Computed values

Within r2SCAN, Ta4Rh5Ga (space group Pmmm) is found to have an orbital-resolved DOS at EF for Ta 5d (eV⁻¹ per Ta atom) of 0.95, an orbital-resolved DOS at EF for Rh 4d (eV⁻¹ per Rh atom) of 0.41, an orbital-resolved DOS at EF for Ga 4s (eV⁻¹ per Ga atom) of 0.020 and an orbital-resolved DOS at EF for Ga 4p (eV⁻¹ per Ga atom) of 0.27.
orthorhombic MnMoS₄ (space group Cmm2, No. 35) was studied in r2SCAN+rVV10, where its E_hull equals 188 meV per atom, its cohesive energy Ec equals 4.34 eV per atom and its ρ_calc equals 4.36 g/cc.